Simulation summary

Task: estimate the r2SCAN result for the (001) facet of FeNi₂ in P2/m, monoclinic (d_slab = 12.1 Å).
Answer: N(E) within ~0.2 eV of EF 0.827 states/eV per atom, spin polarization near the Fermi level -65.62 % and largest local spin magnetic moment μ_spin 3.122 μ_B

Q: What does PBEsol give for the (112̄0) facet of Cd₂NF in R3̄m, rhombohedral (d_slab = 6.9 Å)?
A: The work function φ is 4.55 eV.

Q: What does PBE+D3(BJ) give for TiSeTe in P3m1, trigonal?
A: The length of lattice vector a is 3.577 Å, the lattice parameter c is 6.218 Å, the crystallographic density Dx is 6.132 g/cm³, the nearest-neighbor distance averaged over all atoms is 2.607 Å and the mean interlayer distance is 6.218 Å.
Experimentally, TiSeTe (CdI2 type, P-3m1) has a density of 5.79 g/cm³ (X-ray diffraction).

Q: What does LDA give for Sc₃AlInN₅ in P2/m, monoclinic (remark: doubtful: it includes the strain energy of another functional's geometry)?
A: The ΔHf is -1.61 eV per atom.

Task: estimate the r2SCAN result for a neutral native Ga interstitial in InGa₂As₃ in P1, triclinic (periodic cell with 24 atoms).
Answer: displacement d_max of the most displaced host atom 0.130 Å

Task: estimate the r²SCAN+SOC result for a neutral Sn vacancy in Zr3Sn in Fm-3m (32-atom cell, Zr-rich) (remark: doubtful: it includes the strain energy of another functional's geometry).
Answer: E_f 2.75 eV

Q: What does PBE give for the (11-20) surface of Cs2BrCl in R-3m (7.5 Å film)?
A: The calculated band gap Eg is 3.73 eV.

Task: estimate the PBE result for the (110) facet of L10 PtNi in P4/mmm, tetragonal (d_slab = 9.5 Å).
Answer: N(E) within ~0.2 eV of EF 2.195 states/eV per atom

Q: What does PBEsol give for Hf₂CN in C2/m, monoclinic?
A: The N(E) within ~0.4 eV of EF is 0.313 states/eV per atom.

Q: What does HSE06 give for a sheet of CrPt₃Se₈ in P2/m, monoclinic (2 monolayers) (remark: doubtful: this k-mesh is coarse for a metal)?
A: The work function φ is 5.82 eV.

Q: What does r2SCAN give for HfTiSi2 in Pmn21 (remark: doubtful: it includes the strain energy of another functional's geometry)?
A: The ΔHf is -0.81 eV per atom.

Task: estimate the PBE result for a (0001) film of GaP (~13 Å thick, outermost Ga replaced by Al).
Answer: work function φ 4.37 eV

Q: What does PBEsol give for a Mn atom occupying a Mg lattice site in MgNiH₂ in P4/mmm, tetragonal (1 in every 8, with +1% equibiaxial strain parallel to (001) in the ordered crystal's frame) (remark: doubtful)?
A: The total spin moment ms of the cell is 3.535 μ_B.

Task: estimate the PBE result for a Sb atom occupying a Sn lattice site (next to 2 Ge and 2 Sn) in ordered Sn₀.₃Ge₀.₇ in Cm, monoclinic (x_Sb = 11.1%).
Answer: length of lattice vector a 14.12 Å, b 4.270 Å, lattice parameter c 10.52 Å, mean dopant-site bond length (CN = 4) 2.776 Å and ΔV_atom/V_atom 0.819 %

Q: What does PBE give for a Te atom occupying a P lattice site in MgCuPI in Pmm2, orthorhombic (x_Te = 25%) (remark: doubtful)?
A: The N(E) within ~0.4 eV of EF is 0.277 states/eV per atom.

Task: estimate the PBEsol result for Co2Si-type Ni₂Ge.
Answer: volume 11.5 Å³/atom

Q: What does PET-OMAD-S (machine-learned potential) give for Li₂ScAg₂ in C2/m, monoclinic?
A: The Voigt–Reuss–Hill shear modulus is 21.04 GPa and the aggregate Young's modulus Y (VRH) is 55.85 GPa.

Task: estimate the LDA result for the (101̄1) facet of akimotoite (MgSiO₃) in R3̄, rhombohedral (d_slab = 11.7 Å).
Answer: surface energy γ 2.05 J m-2

Task: estimate the PBEsol+D3(BJ) result for ordered Na₀.₂₅Li₀.₇₅H in Pm3̄m, cubic.
Answer: bulk modulus B0 36 GPa

Q: What does r2SCAN give for a neutral Al-on-Zr antisite defect in D023 ZrAl₃ (Al-rich limit, 40-atom supercell)?
A: The E_f is 0.98 eV.

Task: estimate the LDA result for BeAl₂O₄ in P2₁/m, monoclinic.
Answer: ΔHf -3.22 eV per atom
As measured, BeAl2O4 (Pnma) has a formation enthalpy of -549.4 kcal/mol (298 K).

Task: estimate the r2SCAN result for the (100) facet of Ga₂AlP₃ in I4̄m2, tetragonal (d_slab = 3.9 Å).
Answer: calculated lowest direct band-gap energy E_dir 2.450 eV

Task: estimate the PBE+D3 result for the (100) facet of α-Bi₂O₃ (d_slab = 10.8 Å) (remark: doubtful: it includes the strain energy of another functional's geometry).
Answer: surface energy γ 0.70 J m-2

Task: estimate the r2SCAN result for SiC in Cm.
Answer: length of lattice vector a 10.53 Å, b 3.014 Å and lattice parameter c 7.788 Å